Simulation summary

In–O bond cleavage in InCl₂(H₂O)-OIn(OH)₂(H₂O) (a cluster model of In₂O₃) by H₂O₂ in aqueous solution with the reagent's O–O bond left intact, 3 further explicit waters, etchant at 1 mol/L, a path on which the metal first binds the new group; LC-ωPBE-D3(BJ)/SMD//B3LYP-D4 (remark: this method missed its lab check; the metal has fewer neighbors than in many solids, so may react far more easily than its film; the metal may hold too few waters; ωB97M-V's barriers on metals are below measured ones; forms with a further bridge, which can be much lower, were left out); maximum Gibbs energy rise from the reactants or any minimum to a later transition state at 25 °C 35.9 kJ mol⁻¹; log10 of the Eyring rate constant per bond (s⁻¹) at 25 °C and 1 M etchant 6.5
Hf diffusion along the coincidence interface of Cu(111) with Si-terminated 3C-SiC(111), matched at 13:9 surface cells, rotated by 13.9°, SiC strained by -1.4% and -1.4%; DFT-PBEsol (remark: the same calculation in r2SCAN missed its lab check; an idealized interface); energy change on segregation from the lowest-energy site in bulk Cu (negative if energetically favourable) -0.88 eV
the reaction cyclo[C(CH3)(SiCl)CHCHCHCH]* → cyclo[C(CH3)(Si)CHCHCHCH]* + Cl* on Si-terminated HfSi(210) (axes b < c < a); harmonic transition-state theory on r²SCAN+rVV10//rev-vdW-DF2 (remark: the same calculation in rev-vdW-DF2 missed its lab check on barriers); decadic logarithm of the forward rate coefficient in s⁻¹ at 200 °C 9.7; decadic logarithm of the forward rate coefficient in s⁻¹ at 300 °C 10.2; decadic logarithm of the forward rate coefficient in s⁻¹ at 400 °C 10.6; log10 of the reverse reaction rate per site in s⁻¹ at unit coverages and 300 °C 10.7
SiH₂Cl₂* → SiH₂Cl* + Cl* step on Si-terminated t-WSi₂(112) at a CH₃ precoverage of 4.8 nm⁻², 1.24 nm² cell; RPBE//rev-vdW-DF2 (remark: the surface itself rearranges; the layer rearranges into a higher form than its reference, and a lower one may exist; the barrier may be too high, as the path starts above the reactants' lowest state); E_a,rev (from separately adsorbed products) 0.85 eV
GaAs(110) with one OH on each surface Ga atom and one H on each surface As atom, Si atom (in Cl5Si2; bonded to 3 Cl and Si) of the adsorbed product of the step O-H* + Si2Cl6 → O-Si(SiCl3)Cl2* + HCl (SiCl3 = trichlorosilyl), coverage 0.74 per nm²; PBEsol ΔSCF on r²SCAN+rVV10 geometries (remark: not checked against measurements; the surface is metastable, as it has a lower form; the product may have lower forms); Si 2p3/2 binding energy shift relative to Si bonded to 3 Cl and Si in gas-phase Si₂Cl₆ -1.29 eV
splitting of AlH₃(N(CH₃)₃)* into AlH₃* and N(CH₃)₃* on the Ir(111) surface precovered with 6.8 Cl per nm², 1.03 nm² cell; harmonic transition-state theory on rev-vdW-DF2 (remark: this method missed its lab check on clean surfaces' barriers; only an estimate, as no saddle converged; may be too fast, as any rise to the separated fragments isn't counted); log10(s_r) at 300 °C, with s_r the reactive sticking coefficient without blocking by the layer 0.0
dissociation of Al(acac)(CH₃)₂* into Al(CH₃)₂* and acac* (acac = acetylacetonate) at Co(0001), acac: acetylacetonate; harmonic transition-state theory on RPBE//rev-vdW-DF2 (remark: a lower path, on which other bonds change too, may exist; only an estimate, as no saddle converged; further bonds break past the saddle; the reactant is unbound in this method, so this means little); decadic logarithm of the forward rate coefficient in s⁻¹ at 200 °C -3.5; decadic logarithm of the forward rate coefficient in s⁻¹ at 300 °C -0.7; decadic logarithm of the forward rate coefficient in s⁻¹ at 400 °C 1.3
zinc blende SiGe, O–P complex (Oᵢ–P_Ge), an ordered alloy, charge 0, spin 1/2, about Cs symmetry; DD-PBE0 on HSE06 geometries (remark: this charge is never the stable one; probably depends on the cell's size; sensitive to the k-mesh); total germanium spin population 0.28 electrons; total oxygen spin population 0.02 electrons; total phosphorus spin population 0.10 electrons; total silicon spin population 0.59 electrons
(110) face of bare tantalum, ordered monolayer of C6H6O (R-OH → RO* + ½ H2, R = phenyl), 5.21 molecules per nm², 2 per cell; rev-vdW-DF2 (remark: not checked against measurements); ΔE_rxn per molecule (vs uncoated surface + gas, negative if favourable) -2.29 eV; grafting energy per unit area from the vapour onto the ungrafted surface (negative = favourable) -11.9 eV/nm²; work function Φ of the uncoated substrate 5.01 eV
monoclinic ZnGaInO₄ in No. 10, Sn–Li complex (Sn_Ga–Li_Zn), Ga and Zn ordered in rows, charge +1, spin 1/2, about C1 symmetry, nucleus: Ga with 5 O at 1.86 to 2.10 Å, 1.98 Å from the atom with the most spin; DFT-HSE06 (remark: the isotropic part lacks core polarization); ⁶⁹Ga isotropic hyperfine coupling -64.4 MHz; anisotropic part (A∥ − a_iso)/2 of the ⁶⁹Ga hyperfine interaction -1.06 MHz
a bilayer of GaSe-type GaInS2 (S-Ga-In-S from the bottom) on SnSe2 in AbC AbbA stacking, sites lettered from the bottom, anions in capitals, strained to a common lattice; HSE06 on r²SCAN+rVV10 geometries (remark: not checked against measurements); VBM with respect to the top-side vacuum level (at 0.22 of the way from Γ to M) -6.745 eV; fraction of the VBM probability density in layer 1 from the bottom 100 %; fraction of the VBM probability density in layer 2 from the bottom 0.00 %; CBM energy at the M point referenced to the top-surface vacuum level -5.334 eV; projected weight of the lowest-energy conduction band state on layer 1 from the bottom 97 %; projected weight of the lowest-energy conduction band state on layer 2 from the bottom 3 %
amorphous GaZnO_x (Ga/Zn = 1/1), O atom (neighbours Ga at 1.84 Å (which has 4 O), Ga at 1.96 Å (5 O), Zn at 2.02 Å (4 O); 1.92 Å from the defect) at an O vacancy (charge +2; the missing O was bonded to 2 Ga and 1 Zn; nearest metals Ga at 1.9 Å, Ga at 2.0 Å, Zn at 2.2 Å, Zn at 3.1 Å and Ga at 3.2 Å), 1 eV broadening, energy scale calibrated to ZnO's measured peak; LAK with a full core hole on r²SCAN geometries (remark: such values missed their lab check; a learned potential made the glass); oxygen K-edge XAS onset (0.25 Mb cross-section threshold) 532.07 eV; centroid energy of the O K-edge absorption spectrum between 528 and 548 eV 538.55 eV; energy position of peak 1 of 2 in the O K-edge X-ray absorption near-edge structure 535.0 eV; O K-edge absorption peak energy (2nd of 2 peaks) 546.2 eV